DFT results

Crystal & Space group & Theory & Result \\
\hline
LaAlO$_3$ & Cmcm & r2SCAN meta-GGA & energy separation between the two highest valence bands 0.04 eV \\
Y6ZnSn2 & P-62m & r2SCAN meta-GGA & plasma frequency 2.10 eV; RMS Fermi velocity 3.05 ×10⁵ m/s; product of electrical resistivity ρ and carrier mean free path λ 35.8 ×10⁻¹⁶ Ω m²; lowest plasma frequency ω$_p$ 1.28 eV; maximum plasma frequency 3.16 eV; product of bulk resistivity and mean free path (ρ$_{0λ}$) along the optimal axis 16.2 ×10⁻¹⁶ Ω m² \\
K$_4$P$_2$O$_6$·4H$_2$O & Cc & r2SCAN meta-GGA & mean Bader charge on potassium atoms 0.88 e; mean Bader charge on hydrogen atoms 0.62 e; mean Bader charge on phosphorus atoms 3.02 e; mean Bader charge on oxygen atoms -1.46 e \\
Hf$_2$Pt$_2$Cu$_2$InAl & P$\bar{4}$m2 & r2SCAN meta-GGA & PDOS(E$_F$) of hafnium 5d orbitals per eV per atom of Hf 0.68; PDOS(E$_F$) of platinum 5d orbitals per eV per atom of Pt 0.21; PDOS(E$_F$) of copper 3d orbitals per eV per atom of Cu 0.14; PDOS(E$_F$) of indium 5s orbitals per eV per atom of In 0.014; PDOS(E$_F$) of indium 5p orbitals per eV per atom of In 0.20; PDOS(E$_F$) of aluminum 3p orbitals per eV per atom of Al 0.29 \\